We ran MS-B86bl on La3CeCu2O8 [Amm2] (remark: doubtful) and found that its electronic DOS in a window of about ±0.4 eV centered on the Fermi energy is 0.453 states/eV per atom.
When phosphorus substituting for nitrogen (site 5 of 5) in Hf4Zr3C2N5 [I4mm] (dopant: P, 20%) is calculated with HSE06, the electronic DOS in a window of about ±0.4 eV centered on the Fermi energy is 0.233 states/eV per atom.
We ran r2SCAN+rVV10 on a neutral Ni-on-Co antisite in Co3NiO8 [R-3m] (24-atom cell) (remark: doubtful: the cells may differ in a second way, such as a distortion that only some of them made, so their differences needn't come from the stated change) and found that its greatest distance moved by any host atom is 0.031 Å.
We ran LDA on mercury substituting for aluminum in Ti2AgAl3 [R-3m] (sublattice concentration 1/12) and found that its electronic DOS in a window of about ±0.4 eV centered on the Fermi energy is 0.954 states/eV per atom, its net spin magnetic moment per cell is 0.002 μB and its maximum local spin moment is 0.001 μB.